DFT results

Q: What does harmonic transition-state theory on r2SCAN+rVV10//rev-vdW-DF2 give for SiH2F* → SiHF* + H* on the Si-terminated NbSi2(10-12) surface (remark: the same calculation in rev-vdW-DF2 missed its lab check on barriers; further bonds break past the saddle)?
A: The log10 k_f(200 °C) in s⁻¹ is 12.4, the log10 k_f(300 °C) in s⁻¹ is 12.5 and the log10 k_f(400 °C) in s⁻¹ is 12.6.